Simulation summary

| Compound | Space group | Case | Method | Remark | Conduction-band effective mass [m_0] |
|---|---|---|---|---|---|
| CsFeH₆MgRb | P3m1 | - | LMBJ | - | 2.59 |
| Se₃Sr₄Te | Imma | - | MS0 | - | 0.39 |
| CsKAu2Cl8 | C2 | +4.5% shear strain between [010] and [001] | DFT-PBEsol | doubtful | 4.70 |
| Br₂Cl₂Cs₂Mg | I4/mmm | - | DFT-HSE06 | - | 0.39 |
| Al₂SSe₂ | Cc | - | DFT-r2SCAN | - | 0.27 |
| CaMgRb₂Sb₂ | P4̄m2 | - | DFT-HSE06 | - | 0.17 |
| LaBiAl2O6 | P4/mmm | - | TASK | doubtful | 0.61 |
| anti-La2O3-type Mg₃N₂ | - | (112̄0) plane strained biaxially by +3% | optB88-vdW | - | 0.15 |